## LiCd2GaTe4 (I-4)
DFT (PBEsol) results
remark: without LO-TO splitting
highest Γ-point phonon frequency: 342 cm-1

## barium cadmium bismuth antimonide Ba₆CdBiSb (P6̄, No. 174)
TASK results
electronic density of states near the Fermi level (within about 0.2 eV): 0.294 states/eV per atom

## TiPd2 (I4/mmm), at 10 GPa
WC results
electronic density of states near the Fermi level (within about 0.2 eV): 0.675 states/eV per atom
Fermi velocity averaged over the Fermi surface: 3.366 10⁵ m/s

## hafnium zirconium phosphide Hf₃ZrP₄ (P3m1, No. 156)
r2SCAN meta-GGA results
electronic density of states near the Fermi level (within about 0.2 eV): 0.265 states/eV per atom